First-principles data

At the r2SCAN+rVV10 level, a freestanding anatase-phase (I41/amd) TiO2 nanosheet with (101) faces and 6 cation layers (2×1 cell, bare, doped with 1 La for Ti and 1 F for O per 39 Å² cell, dopants in the outermost cation layer) (remark: not checked against measurements) shows an average bond-vector change from doping in cation layer 1, counting from the doped side of 0.37 Å, an average bond-vector change from doping in cation layer 2, counting from the doped side of 0.10 Å, an average bond-vector change from doping in cation layer 3, counting from the doped side of 0.04 Å, an average bond-vector change from doping in cation layer 4, counting from the doped side of 0.02 Å, an average bond-vector change from doping in cation layer 5, counting from the doped side of 0.01 Å and an average bond-vector change from doping in cation layer 6, counting from the doped side of 0.01 Å. At the harmonic transition-state theory on r2SCAN+rVV10//rev-vdW-DF2 level, Si2Cl6* → SiCl2SiCl3* + Cl* on the Si-terminated Mo5Si3(110) surface (remark: the same calculation in rev-vdW-DF2 missed its lab check on barriers) shows a log10 of the forward rate constant in s⁻¹ at 200 °C of 8.6, a log10 of the forward rate constant in s⁻¹ at 300 °C of 9.2, a log10 of the forward rate constant in s⁻¹ at 400 °C of 9.6, a log10(k_rev/s⁻¹) at 300 °C, per site at unit coverages of -7.6 and a log10 of the reaction probability per incident gas molecule at 300 °C of -3.3. At the r2SCAN+rVV10//rev-vdW-DF2 level, the surface reaction CHCHCHCHCCHCH_ads → CHCHCCHCHCHC_ads + H_ads on NiSi(010) terminated by both Ni and Si atoms (axis convention b < a < c) (remark: the same calculation in rev-vdW-DF2 missed its lab check) shows a forward activation barrier from the adsorbed reactant of 1.18 eV. At the ωB97X-D3(BJ) level, the WOCl4 + HBr → W(OH)BrCl4 addition transition state in the gas phase (singlet path) shows an absolute value of the imaginary frequency of 1351 cm⁻¹ and a Hirshfeld fragment charge (first reactant) of -0.05 e. At the r2SCAN+rVV10 with HSE06 band edges level, B_Mg in MgSe2Zn (space group P-4m2, no. 115) (an ordered alloy, in the growth that favours it most, with chemical potentials relative to the elements of -0.15 eV for B and -2.62 eV for Mg) (remark: not checked against measurements) shows a ΔE_f(q = +1) with the Fermi energy at the VBM of -0.24 eV, a ΔE_f(q = -1) with the Fermi energy at the VBM of 5.52 eV and an energy of defect formation with the Fermi level at the gap centre of 1.24 eV. According to r²SCAN, Mo_Nb in N3Nb4 (space group I4/mmm, no. 139) (the lowest of the inequivalent sites, rich limits set by the pure elements or spontaneous vacancies, ignoring other compounds) (remark: not checked against measurements) has a heat of solution of bulk molybdenum at the Nb-rich limit of 1.08 eV and a heat of solution of bulk molybdenum at the N-rich limit of -0.55 eV. According to HSE, Ta_Hf in ferroelectric orthorhombic hafnium dioxide (charge 0, spin 1/2, about C1 symmetry, nucleus: O with 2 Hf at 2.04 to 2.15 Å and 1 Ta at 2.10 Å, 2.1 Å from the atom with the most spin) (remark: the electron may be partly the host's own) has an isotropic ¹⁷O HFCC of 3.53 MHz, a ¹⁷O dipolar hyperfine coupling T (A∥ = a_iso + 2T) of -2.22 MHz, a ¹⁷O nuclear quadrupole coupling e²Qq/h of 2.31 MHz, an EFG asymmetry (V_xx − V_yy)/V_zz of 0.84, a local spin population from Voronoi analysis of 0.025 electrons and a site-projected net spin of s character (PAW sphere) of -0.001 electrons. At the DD-RSH-CAM level, Zr_Ga in Al3GaP4 (space group P-43m, no. 215) (an ordered alloy) (remark: this method missed its lab check on levels) shows a zero-phonon line for hole capture in charge state 0 of 1.79 eV, a relaxation energy for hole capture in charge state 0 of 0.14 eV, an average phonon energy for hole capture in charge state 0 of 47 meV, a lower limit of the Huang-Rhys parameter for hole capture at q = 0 of 2.9, a classical activation energy for non-radiative capture of a hole by the defect with charge 0 of 5.00 eV and an emission peak energy for radiative hole capture in charge state 0 of 1.65 eV. According to GGA-PBEsol, a single F adatom on bare rutile TiO2(110) (remark: the same calculation in r2SCAN+rVV10 missed its lab check on barriers; depends on the slab's thickness) has a surface migration energy by the hopping mechanism, easiest direction of 1.275 eV and an activation energy for adatom hopping in the second easiest direction of 2.858 eV. At the LAK on r2SCAN geometries level, an In atom (bonded to 6 O; 3.47 Å from the defect) at an O vacancy (charge +2; the missing O was bonded to 4 Zn; nearest metals Zn at 2.0 Å, Zn at 2.1 Å, Zn at 2.3 Å, Zn at 2.5 Å and Zn at 3.3 Å) in amorphous indium zinc oxide with an atomic In:Zn ratio of 1:5 (remark: such values missed their lab check, which had only other elements; a learned potential made the glass; includes a lasting rearrangement of the glass; the sign means little, as η is near 1) shows an indium-115 quadrupolar coupling C_Q of 212 MHz. At the optB88-vdW//rev-vdW-DF2 level, the decomposition of surface-bound PtF6 to surface-bound PtF5 and F on Si-terminated PtSi(011) (b < a < c) bearing an Si precoverage of 15.8 per nm² (1.58 nm² cell) (remark: the same calculation in rev-vdW-DF2 missed its lab check on clean surfaces' barriers; the surface itself rearranges; the layer rearranges into a lower form than its reference; the search may have missed a lower arrangement of the layer; no saddle, as the path falls straight to the products; a reactant or product has no intact minimum; further bonds break past the saddle) shows a highest energy on the proposed pathway, relative to the vapour-phase reactant of -7.70 eV. At the r²SCAN level, Ca-doped monoclinic Hf0.75Zr0.25O2 (P21/c) with Ca on 6.25% of cation sites and charge-compensating vacancies on 3.12% of O sites (stress-free, one quasi-random Hf23Zr7Ca2O62 cell) (remark: not checked against measurements) shows an energy relative to the polar orthorhombic Pca2_1 phase of -45.1 meV per formula unit. According to r2SCAN+rVV10, polar orthorhombic (Pca21) HfO2 with Al on 6.25% of the cation sites and Nb on 6.25% of the cation sites (clamped to the polar phase's (001) plane at +2% biaxial strain, in its own lowest orientation, one quasi-random Hf28Al2Nb2O64 cell) (remark: not checked against measurements) has an energy with respect to the monoclinic-phase film of 57.9 meV per formula unit. At the r2SCAN+rVV10//rev-vdW-DF2 level, the reaction Al(N(CH3)2)Cl2* → AlCl2* + N(CH3)2* on Al/Cu-terminated η2-CuAl(001) (axes b < c < a) (remark: this method puts whole depositions too far uphill) shows a ΔE of reaction with adsorbates at infinite separation of 0.84 eV. At the DD-PBE0 on HSE06 geometries level, La on Al's site next to interstitial O in alpha-Al2O3 (space group R-3c) (charge +1, spin 1/2, about C1 symmetry, nucleus: O with 4 Al at 1.86 to 2.02 Å, 2.34 Å from the atom with the most spin) shows an isotropic ¹⁷O HFCC of -21.8 MHz, a ¹⁷O dipolar hyperfine coupling T (A∥ = a_iso + 2T) of -14.5 MHz, a ¹⁷O nuclear quadrupole coupling e²Qq/h of 2.06 MHz and a local spin population from Voronoi analysis of 0.080 electrons. At the transition-state theory on r2SCAN+rVV10 with RPBE's prefactor level, a single adatom of Sn at a step of type A (square microfacet) on Co(0001) (remark: this method missed its lab check on barriers; only a scale, as the barrier is under 3 kT) shows a hop frequency per pathway on the terrace at 25 °C of 1.3e+11 s⁻¹, a hop frequency per pathway on the terrace at 100 °C of 1.8e+11 s⁻¹, a hop frequency per pathway on the terrace at 250 °C of 2.6e+11 s⁻¹ and a hop frequency per pathway on the terrace at 400 °C of 3.3e+11 s⁻¹.